With PBEsol on r2SCAN geometries, we obtain for the tellurium recoil atom in Sb2Te3 (tetradymite structure, recoil atom with 3 Sb bonds, 140-atom supercell at 0 K, r2SCAN+rVV10 equilibrium lattice, kicked along [0.68 -1 0.32 0.05], 28° off the nearest bond, line of flight 1.2 Å from the Te atom 4.1 Å ahead, one trajectory, recoil energy 18.8 eV) (remark: not checked against measurements) a trajectory maximum of E_pot − E_pot(perfect crystal) of 10.59 eV.